formula  space group  method  result
YSc3Hf  P-1  r2SCAN meta-GGA  mean Y Bader volume 22.5 Å3; mean Sc Bader volume 18.8 Å3; mean Hf Bader volume 48.4 Å3
Na2Mn3O7  P-1  r2SCAN+U  width of the fully spin-polarized energy window below the VBM 0.57 eV; onset of opposite-spin states above the bottom of the conduction band 0.48 eV